DFT results

rev-vdW-DF2 gives the reaction Ru(cymene)(chd)* → Ru(cymene)* + chd* on Ru(0001) precovered with 10.1 H per nm² (1.59 nm² cell, chd: 1,3-cyclohexadiene, cymene: p-cymene) (remark: this method missed its lab check on clean surfaces' barriers; the layer rearranges into a higher form than its reference, and a lower one may exist; the search may have missed a lower arrangement of the layer; the path may rise further; only an estimate, as no saddle converged) a forward barrier E_a,fwd, referenced to the adsorbed reactant of 1.21 eV.
RPBE//rev-vdW-DF2 predicts that the N(CH3)2 ligand dissociation Al(N(CH3)2)3* → Al(N(CH3)2)2* + N(CH3)2* on the Al/Ni-terminated (110) surface of NiAl at a CO precoverage of 8.5 nm⁻² (1.64 nm² cell) (remark: the surface itself rearranges; the reactant is unbound in this method, so this means little) has a forward barrier E_a,fwd, referenced to the adsorbed reactant of 2.28 eV.
rev-vdW-DF2 gives AlBr2I* dissociation to AlBrI* + Br* on the (110) face of Al-terminated D0₂₃ (ZrAl3-type) ZrAl3 (remark: this method missed its lab check) a forward barrier E_a,fwd, referenced to the adsorbed reactant of 0.02 eV and a transition-state energy relative to the gas-phase reactant of -2.46 eV.
rev-vdW-DF2 gives the reaction NiCp(NO)* → Ni(Cp)* + NO* on Si-terminated NiSi2(111) precovered with 15.6 Ni per nm² (1.15 nm² cell) (remark: this method missed its lab check on clean surfaces' barriers) a forward barrier E_a,fwd, referenced to the adsorbed reactant of 0.95 eV and a transition-state energy relative to the gas-phase reactant of -1.63 eV.
RPBE//rev-vdW-DF2 predicts that the reaction AlH(Cp)* → Al(Cp)* + H* on Al/Ru-terminated RuAl(110) (remark: an adsorbate's ring lies on the surface, and has nearly left its metal; the top lies below the separated reactants or products) has a forward barrier E_a,fwd, referenced to the adsorbed reactant of 0.04 eV.
RPBE//rev-vdW-DF2 predicts that the breakup of surface-bound CH3OH into adsorbed CH3 and OH fragments on the (110) face of molybdenum already carrying 1.7 C6H6 per square nanometer (1.75 nm² cell) (remark: the program warned about an electronic state) has a forward barrier E_a,fwd, referenced to the adsorbed reactant of 0.97 eV and a transition-state energy relative to the separately adsorbed products of 2.41 eV.
RPBE//rev-vdW-DF2 gives the reaction Ti(CH3)2Cp2* → Ti(cyclo[CCHCHCHCH])(CH3)2(Cp)* + H* on Si/Ti-terminated C54-TiSi2(131) (axes a < b < c) a forward barrier E_a,fwd, referenced to the adsorbed reactant of 1.07 eV and a transition-state energy relative to the gas-phase reactant of 0.63 eV.
r2SCAN+rVV10//rev-vdW-DF2 predicts that the splitting of Ni(CH2CHCH2)(CH2CHCH)* into Ni(CH2CHCH2)* and CH2CHCH* on the (010) face of NiSi terminated by nickel and silicon (b the shortest axis, c the longest) (remark: the same calculation in rev-vdW-DF2 missed its lab check) has a forward barrier E_a,fwd, referenced to the adsorbed reactant of 0.67 eV.
optB88-vdW//rev-vdW-DF2 predicts that the reaction Ir(MeCp)(cod)* → Ir(cyclo[C(CH2)CHCHCHCH])(cod)* + H* on Ir(211) precovered with 7.7 NH per nm² (1.82 nm² cell, cod: 1,5-cyclooctadiene) (remark: the same calculation in rev-vdW-DF2 missed its lab check on clean surfaces' barriers) has a forward barrier E_a,fwd, referenced to the adsorbed reactant of 1.53 eV and a transition-state energy relative to the gas-phase reactant of 0.27 eV.
RPBE//rev-vdW-DF2 gives the reaction Rh(CH2CHCH)(CO)2* → Rh(CO)2* + CH2CHCH* on Rh(100) a forward barrier E_a,fwd, referenced to the adsorbed reactant of 0.17 eV.
RPBE//rev-vdW-DF2 predicts that the reaction SiH3CH3* → CH3* + SiH3* on Si-terminated CoSi2(111) precovered with 0.7 iPr-dad per nm² (1.49 nm² cell, iPr-dad: 1,4-diisopropyl-1,4-diazabutadiene) (remark: the reactant is unbound in this method, so this means little) has a forward barrier E_a,fwd, referenced to the adsorbed reactant of 2.21 eV.
rev-vdW-DF2 predicts that the reaction Al(acac)Cl* → Al(acac)* + Cl* on Al/Cu-terminated θ-CuAl2(101) (acac: acetylacetonate) (remark: this method missed its lab check; the top lies below the separated reactants or products) has a forward barrier E_a,fwd, referenced to the adsorbed reactant of 0.60 eV.
rev-vdW-DF2 gives CHOH* → HCO* + H* on the Mo/Si-terminated (110) surface of tetragonal MoSi2 (remark: this method missed its lab check) a forward barrier E_a,fwd, referenced to the adsorbed reactant of 0.41 eV.
r2SCAN+rVV10//rev-vdW-DF2 predicts that the reaction CH2N* → CH2* + N* on Sc/Si-terminated ScSi(010) (axes c < a < b) (remark: the same calculation in rev-vdW-DF2 missed its lab check) has a forward barrier E_a,fwd, referenced to the adsorbed reactant of 1.19 eV.
RPBE//rev-vdW-DF2 gives the reaction Al(Me-amd)Cl* → Al(Me-amd)* + Cl* on Al-terminated Ni2Al3(10-11) (Me-amd: N,N'-dimethylacetamidinate) a forward barrier E_a,fwd, referenced to the adsorbed reactant of 0.83 eV.
RPBE//rev-vdW-DF2 gives the reaction Pt(CO)* → Pt* + CO* on Si-terminated PtSi(011) (axes b < a < c) precovered with 12.7 Pt per nm² (1.58 nm² cell) (remark: the surface itself rearranges; the layer rearranges into a lower form than its reference; the layer has a lower arrangement that the search missed; the barrier may be too high, as the path starts above the reactants' lowest state; counts from the reactant's rearranged layer; the top may be too high, as its layer is in a higher form than the reactant's; the layer is metastable) a forward barrier E_a,fwd, referenced to the adsorbed reactant of 0.80 eV.